Simulation summary

| compound | system | functional | remark | log10 of the forward rate constant from the adsorbed state (s⁻¹) at 250 °C |
|---|---|---|---|---|
| amorphous SiO2 with 4.1 OH per nm² | reaction RuCpEt(CO)2 → Ru(C5H5)Et(CO)* + CO (RuCpEt(CO)2 = dicarbonyl(cyclopentadienyl)(ethyl)ruthenium), 1.45 nm² cell, gas at 10 Pa | transition-state theory on HSE06-D3(BJ)//r2SCAN+rVV10 | r2SCAN+rVV10 missed its lab check on sticking probabilities; one patch of a glass that a learned potential made; the slab has a lower form; with estimated vibrations | -8.6 |
| hydroxylated monoclinic ZrO2(-111), with 4.5 bridging OH per nm² | reaction O-H* + HfCp(NMe2)3 → O-Hf(NMe2)3* + CpH (HfCp(NMe2)3 = (cyclopentadienyl)tris(dimethylamido)hafnium), 1.33 nm² cell, gas at 10 Pa | transition-state theory on optB88-vdW//r2SCAN+rVV10 | r2SCAN+rVV10 missed its lab check on sticking probabilities; a lower, reacted state exists; includes a rearrangement of the surface; other bonds change too; with estimated vibrations | 8.5 |
| amorphous HfO2 with 6.7 OH per nm², carrying the product of O-H* + RuO4 → O-RuO3(OH)* | reaction RuO3(OH)* + H2 → RuHO2(OH)2*, supercell area 1.19 nm², p_gas = 10 Pa | transition-state theory on rev-vdW-DF2//r2SCAN+rVV10 | not checked against measurements; its electronic state is in doubt; one patch of a glass that a learned potential made; other bonds change too; with estimated vibrations | -7.3 |
| w-CoO(0001) with a bridging OH density of 5.7 × 10¹⁴ cm⁻² (Co native oxide model) | reaction Ru(EtCp)2 → Ru(EtCp)* + EtCp* (Ru(EtCp)2 = bis(ethylcyclopentadienyl)ruthenium), supercell area 1.40 nm², p_gas = 10 Pa | transition-state theory on optB88-vdW//r2SCAN+rVV10 | r2SCAN+rVV10 missed its lab check on sticking probabilities; a lower path may exist; the saddle covers only part of the step; this method nearly closes the oxide's gap; with estimated vibrations | -6.7 |
| amorphous Si3N4 with 4.3 NH2 and 4.3 NH per 100 Å² of surface | reaction Mo(CO)6 → MoC6O6(NH2)* (in which the surface's Si-N bond parts, with what it took from the surface in brackets) at a full inhibitor layer of 1,2,4-triazole (bound by triazole + NH2* → C2H2N3* + NH3; 3.4 per nm²), supercell area 1.16 nm², p_gas = 10 Pa | transition-state theory on HSE06-D3(BJ)//r2SCAN+rVV10 | not checked against measurements; its edge-sharing tetrahedra may be unusually reactive; one patch of a glass that a learned potential made; the slab has a lower form; with estimated vibrations | -6.8 |
| Cu2O(100) with a bridging OH density of 5.6 nm⁻², as a model of the native oxide on Cu | reaction Ru(tmm)(CO)3 → Ru(tmm)(CO)2* + CO (Ru(tmm)(CO)3 = tricarbonyl(trimethylenemethane)ruthenium) at a full inhibitor layer of acetic acid (bound by AcOH + OH* → C2H3O2* + H2O; 5.6 per nm²), supercell area 1.43 nm², p_gas = 10 Pa | transition-state theory on optB88-vdW//r2SCAN+rVV10 | not checked against measurements; a surface atom is drawn up, over an unknown barrier; from a constrained structure, not a true saddle; its electronic state is in doubt; with estimated vibrations | -28.6 |
| clean (110) surface of tungsten | reaction Mo(CO)6 → Mo(CO)5* + CO* at a full inhibitor layer of thiophene (bound by thiophene → C4H4S*; 2.7 per nm²), supercell area 1.48 nm², p_gas = 10 Pa | transition-state theory on optB88-vdW//r2SCAN+rVV10 | not checked against measurements; from a constrained structure, not a true saddle; the top may be a constrained point on the way into the layer; with estimated vibrations | 2.5 |
| clean (0001) surface of ruthenium | reaction RuO4 → RuO3* + O* at a full inhibitor layer of hexanethiol (bound by HexSH → C6H13S* + ½ H2; 5.7 per nm²), less one molecule per cell,, supercell area 1.57 nm², p_gas = 10 Pa | transition-state theory on optB88-vdW//r2SCAN+rVV10 | not checked against measurements; an unconfirmed saddle; its electronic state is in doubt; with estimated vibrations | 12.1 |
| clean (0001) surface of cobalt | reaction HfCl4 → HfCl3* + Cl* at a full inhibitor layer of acetylacetone (enol) (bound by Hacac → C5H7O2* + ½ H2; 2.7 per nm²), less one molecule per cell,, supercell area 1.47 nm², p_gas = 10 Pa | transition-state theory on rev-vdW-DF2//r2SCAN+rVV10 | not checked against measurements; from a constrained structure, not a true saddle; with estimated vibrations | 8.4 |
| H-terminated Si(110) (one H per top-layer Si atom) | reaction SiH3Me → SiH2Me* + H* (opening one of the surface's Si-Si bonds; SiH3Me = methylsilane), supercell area 1.25 nm², p_gas = 10 Pa | transition-state theory on HSE06-D3(BJ)//r2SCAN+rVV10 | r2SCAN+rVV10 missed its lab check on sticking probabilities; with estimated vibrations | -12.6 |
| a-Al2O3 (7.2 OH/nm²) | reaction O-[C4H12NSi]* + Ru(EtCp)2 → O-Ru(EtCp)* + [C4H12NSi]EtCp (Ru(EtCp)2 = bis(ethylcyclopentadienyl)ruthenium) at a full inhibitor layer of bis(dimethylamino)dimethylsilane (bound by SiMe2(NMe2)2 + H* → SiC4H12N* + C2H7N; 1.8 per nm²), less one molecule per cell,, supercell area 1.11 nm², p_gas = 10 Pa | transition-state theory on optB88-vdW//r2SCAN+rVV10 | not checked against measurements; a higher saddle may lie on the way; from a constrained structure, not a true saddle; one patch of a glass that a learned potential made; the slab has a lower form; with estimated vibrations | -26.0 |
| clean (111) surface of copper | reaction [C8H20NSi]* + HfCl4 → Cl* + [C8H20NSi]HfCl3* at a full inhibitor layer of butyl(dimethylamino)dimethylsilane (bound by SiMe2(nBu)(NMe2) → SiC8H20N* + ½ H2; 1.3 per nm²), supercell area 1.48 nm², p_gas = 10 Pa | transition-state theory on optB88-vdW//r2SCAN+rVV10 | not checked against measurements; with estimated vibrations | 2.1 |
| clean (110) surface of molybdenum | reaction SiH3(NiPr2) → SiH3* + NiPr2* (SiH3(NiPr2) = (diisopropylamino)silane) at a full inhibitor layer of aniline (bound by aniline → C6H6N* + ½ H2; 2.6 per nm²), supercell area 1.54 nm², p_gas = 10 Pa | transition-state theory on optB88-vdW//r2SCAN+rVV10 | not checked against measurements; from a constrained structure, not a true saddle; the inhibitors move aside, over an unknown barrier; with estimated vibrations | -35.9 |
| O-terminated TiN(111) with 1 ML O on the sites of the next N layer and H on 1/3 of the O atoms | reaction O-H* + HfCp2Me2 → O-Hf(C5H5)Me2* + CpH (HfCp2Me2 = bis(cyclopentadienyl)dimethylhafnium), supercell area 0.93 nm², p_gas = 10 Pa | transition-state theory on optB88-vdW//r2SCAN+rVV10 | r2SCAN+rVV10 missed its lab check on sticking probabilities; a lower path may exist; a structure isn't fully relaxed; crowded by its periodic images; the path was followed in a higher electronic state; the saddle may be that of another motion; with estimated vibrations | -1.2 |
| a-Ta2O5 (4.7 OH/nm²) | reaction O-H* + RuCpEt(CO)2 → O-RuEt(CO)2* + CpH (RuCpEt(CO)2 = dicarbonyl(cyclopentadienyl)(ethyl)ruthenium), supercell area 1.27 nm², p_gas = 10 Pa | transition-state theory on rev-vdW-DF2//r2SCAN+rVV10 | this method missed its lab check on sticking probabilities; one patch of a glass that a learned potential made; the slab has a lower form; with estimated vibrations | 0.7 |
| 4H-SiC(0001), with one OH on each top Si atom | reaction O-H* + MoO2Cl2 → O-MoOCl2(OH)*, 0.98 nm² cell, gas at 10 Pa | transition-state theory on rev-vdW-DF2//r2SCAN+rVV10 | this method missed its lab check on sticking probabilities; a higher saddle may lie on the way; a lower path may exist; an unconfirmed saddle; on the hexagonally stacked one of this polytype's two terraces; with estimated vibrations | -3.4 |